DFT results

Calculations on ordered Hf0.5Zr0.5N in R-3m (compare: structure) with DFT-PBEsol yield a GGA-PBEsol bandgap Eg of 0.00 eV.
Calculations on Ta10HfO25 in P-4m2 (wavelength: 633, thickness: 10) with DFT (r2SCAN) yield a minimum plasma frequency over polarization directions of 0.04 eV, a ratio of the second-largest to the largest principal plasma energy of 1, a transparency bandwidth above the lowest plasmon energy of 2.51 eV, a reflectivity at 633 nm of 29 %, a −ε1/ε2 at 633 nm of 0.00 and a L* of 35.